| Compound | Space group | Case | Method | Remark | Result |
|---|---|---|---|---|---|
| HfZrVSe6 | P3m1 | - | GGA-PBEsol | doubtful: it includes the strain energy of another functional's geometry | E_form -1.1 eV atom⁻¹ |
| barium disulfide (BaS2) | C2/c | under +4.5% shear between [100] and [010] | GGA-PBE | doubtful | electron effective mass m* 0.45 mₑ |